{"compound": "gaseous CoO2", "system": "name: cobalt dioxide", "method": "CCSD(T)//ωB97X-D3(BJ)", "remark": "not checked against measurements; a ground state's spin is unsure", "vertical ionization energy [eV]": 10.60, "vertical electron affinity [eV]": 3.30, "adiabatic electron affinity [eV]": 3.44}
{"compound": "interstitial H in amorphous In-Ga-Zn oxide (In:Ga:Zn = 1:1:2)", "system": "162-atom sample no. 2", "method": "HISS", "remark": "a learned potential made the glass; the activation energy is too high, to judge by measurements", "long-range migration barrier from the deepest site (charge +1) [eV]": 1.38}
{"compound": "Ge(001) with an overlayer of HfO2", "system": "Hf atom (bonded to 5 O at 1.94 to 2.22 Å; 2.4 Å into the amorphous HfO2 from the interface) in a stack", "method": "PBEsol ΔSCF on HSE06 geometries", "remark": "atoms' shifts narrowly missed their lab check; one small model of the interface; the frozen core made Hf's shifts 21% too large in test molecules", "core-level Hf 4f binding-energy shift (relative to the mean line inside the amorphous HfO2) [eV]": -0.38, "initial-state part of the Hf 4f shift (relative to the mean line inside the amorphous HfO2) [eV]": -0.33, "final-state (screening) part of the Hf 4f shift (relative to the mean line inside the amorphous HfO2) [eV]": -0.05}
{"compound": "amorphous InGaZnO4", "system": "O atom (bonded to 3 In and 1 Zn; 3.90 Å from the defect) at an O vacancy holding two H (charge 0; as two H on metals; the missing O was bonded to 1 Ga and 2 Zn; nearest metals Zn at 1.5 Å, Zn at 2.7 Å, Zn at 2.8 Å, Zn at 3.5 Å and Ga at 3.5 Å)", "method": "r2SCAN", "remark": "not checked against measurements; a learned potential made the glass; the structure isn't a minimum in HSE06; includes a lasting rearrangement of the glass; with the core hole its sign may differ", "initial-state O 1s binding-energy shift (relative to its element's mean in the defect-free film) [eV]": -0.03, "initial-state O 1s binding-energy shift (relative to the same atom without the defect) [eV]": -0.11}